Simulation summary

Calculations on the initial uptake of HfCl4 after the inhibitor acetylacetone (enol) (100 Pa; a layer with a one-molecule gap in each cell wherever it stays) on bare cobalt(0001) versus amorphous SiO₂, OH coverage 4.1 nm⁻² (P_prec = 10 Pa) with transition-state theory on r2SCAN+rVV10 (no better than guessing on published processes) (remark: this method missed its lab check on sticking probabilities; first steps on ideal surfaces, not a film's selectivity; one patch of a glass that a learned potential made; the slab has a lower form; this approach missed its lab check on selectivity; uptake on Co(0001) may be too high) yield a decadic logarithm of the uptake rate ratio r(Co(0001))/r(SiO₂) at 150 °C of 0.0, a decadic logarithm of the uptake rate ratio r(Co(0001))/r(SiO₂) at 250 °C of 0.0 and a decadic logarithm of the uptake rate ratio r(Co(0001))/r(SiO₂) at 350 °C of 0.0.